DFT results

[the RPA on the bulk modulus (on r2SCAN's orbitals)] Cu3VTe3Se (No. 160): random phase approximation (RPA) bulk modulus B = 35.3 GPa